Calculations on MoSi (P213) with r2SCAN meta-GGA yield an atomic volume of 14 Å³/atom.

Calculations on orthorhombic Sr₂ZrTe₄ (Pbam) with r²SCAN+rVV10 yield an average atomic basin volume of strontium from Bader analysis of 20.8 Å3, an average atomic basin volume of zirconium from Bader analysis of 15.6 Å3 and an average atomic basin volume of tellurium from Bader analysis of 46.5 Å3.

With r2SCAN meta-GGA, we obtain for cubic Sr₄MgNb₃O₁₂ (Im-3m) (remark: metallic, and in good metals electrons carry most of the heat) a B/G of 1.76, a compressional wave velocity of 7.28 km/s, a speed of sound (transverse waves) of 4.14 km/s, an average sound velocity of 4.60 km/s, a T_Debye of 584 K and a minimum phonon thermal conductivity of 1.6 W/m-K.

With r²SCAN+U, we obtain for RbMgTiF6 (Imma) an electron density-of-states effective mass of 10 m_0, a N_c at 300 K of 8.1e+20 per cm³, a separation between the lowest conduction band and the next one of the same spin of 0.07 eV, an energy separation to the opposite-spin conduction band minimum of 0.63 eV, a hole eff. mass of 38 m_0 and a m*_DOS,h of 21 m_0.

Calculations on rhombohedral Fr₂LiAl₃F₁₂ (R-3m) with r2SCAN meta-GGA yield an atomic volume of 14 Å³/atom.

With r2SCAN meta-GGA, we obtain for LaAg10Zn2 (Fmmm) a formation energy from the elements of -0.1 eV/atom.

With HSE06 hybrid DFT, we obtain for monoclinic MnHP₂O₇ (P2₁/c) a largest magnitude of the magnetisation integrated over one Mn-centred atomic sphere of 3.31 μB.

With r2SCAN meta-GGA, we obtain for trigonal AgGaCr₂O₈ (P-3) a m_e* of 3.70 m_0.

Calculations on trigonal Ba₄Ir₂O₉ (P-3m1) with r2SCAN meta-GGA yield a stiffness matrix element C11 of 184 GPa, a stiffness matrix element C12 of 69.0 GPa, a stiffness matrix element C13 of 67.9 GPa, a stiffness matrix element C33 of 101 GPa, a stiffness matrix element C44 of 61.6 GPa and a stiffness matrix element C14 of -10.3 GPa.

Calculations on Cs4KLiFe2F12 (R-3m) with r²SCAN+U shifted to the HSE06 gap yield an ordinary refractive index at 589 nm of 1.52 and a n (E ∥ c, λ = 589 nm) of 1.53.

With r2SCAN meta-GGA, we obtain for hexagonal Zr₅Ge₃P (P6₃/mcm) a P 3p electron count per atom (filled states) of 3.6 and an occupied P 3p band center relative to the Fermi level of -4.10 eV.

Calculations on C15H10Br2O (P-1) with HSE06 hybrid DFT yield a calculated band-gap energy of 4.8 eV.

With r2SCAN meta-GGA, we obtain for SrNiGa3 (I4mm) a bulk modulus B of 72 GPa.

Calculations on monoclinic Hf₂Se₃ (Cc) with r2SCAN meta-GGA yield a modulus of rigidity of 46.6 GPa, an E-modulus of 116 GPa, a ν of 0.24, a density of 8.73 g/cm^3, a bulk modulus of elasticity of 74.6 GPa and an A^U of 0.17.

With r2SCAN meta-GGA, we obtain for tetragonal ScAu₂Zn₂ (I4/mmm) an atomic volume of 18 Å³/atom.

With r2SCAN meta-GGA, we obtain for tetragonal LaCoP₂ (P4/nmm) an atomic volume of 18 Å³/atom.